Simulation summary

When gaseous MeCN (name: acetonitrile) is calculated with binary-encounter-Bethe (BEB) theory on G0W0 levels//ωB97X-D3(BJ) (remark: not checked against measurements), the σ_ion (total, electron impact, 200 eV) is 4.95 Å², the σ_ion (total, electron impact, 500 eV) is 2.96 Å² and the σ_ion (total, electron impact, 1000 eV) is 1.81 Å².
When gaseous Al(CF3)Cl2 (name: dichloro(trifluoromethyl)aluminium) is calculated with binary-encounter-Bethe (BEB) theory on G0W0 levels//ωB97X-D3(BJ) (remark: not checked against measurements), the σ_ion (total, electron impact, 200 eV) is 11.2 Å², the σ_ion (total, electron impact, 500 eV) is 6.86 Å² and the σ_ion (total, electron impact, 1000 eV) is 4.24 Å².